Calculated properties

Q: What does DFT (r2SCAN) give for a (10-11)-oriented CuGe2Li2 surface (R-3m)?
A: The work function φ is 2.92 eV.

Q: What does r2SCAN+rVV10 give for C3NSc8 (R-3m)?
A: The G is 60 GPa and the elastic modulus is 149 GPa.

Q: What does r2SCAN+rVV10 give for a (001)-oriented SbSn4Sr3 surface (Cmc21)?
A: The specific surface energy is 0.54 J/m^2.

Q: What does RPBE give for the (010) surface of Ba2MoN3 (Cmce)?
A: The C adsorption energy (RPBE) is 2.45 eV.

Q: What does r2SCAN+rVV10 give for C6TaZr5 (C2/m)?
A: The elongation of the equilibrium crystal habit is 1, the flatness of the equilibrium crystal shape is 1, the area fraction of the dominant facet family in the Wulff shape is 67 %, the average surface energy of the equilibrium crystal shape is 1.92 J/m^2, the ΔEf (5 nm particle) is -0.784 eV atom⁻¹ and the sphericity of the Wulff shape is 0.81.

Task: estimate the DFT (r2SCAN) result for a (20-21)-oriented Rh3Si2Sm surface (P6/mmm).
Answer: specific surface energy 1.74 J/m^2

Q: What does DFT (r2SCAN) give for P2Sc3Se (P-3m1)?
A: The bulk elastic modulus is 97 GPa.

Q: What does DFT (r2SCAN) give for a (110)-oriented half-Heusler BiCePt surface?
A: The specific surface energy is 0.96 J/m^2.

Task: estimate the the study of adsorption in BEEF-vdW (on RPBE's structures) result for a (31-2)-oriented C4Hf2Ti3 surface (C2/m) (slab: large).
Answer: standard deviation of the hydrogen adsorption energy over the BEEF-vdW ensemble 0.12 eV

Q: What does r2SCAN+rVV10 give for MoTcTi (Cmcm)?
A: The average volume per atom is 15.0 A^3/atom.

Task: estimate the DFT (r2SCAN) result for Bi3FeNb12O36 (P1).
Answer: E_form -2.60 eV atom⁻¹

Q: What does DFT (r2SCAN) give for a (101)-oriented Ag2GeHgS2Te2 surface (C2)?
A: The specific surface energy is 0.27 J/m^2.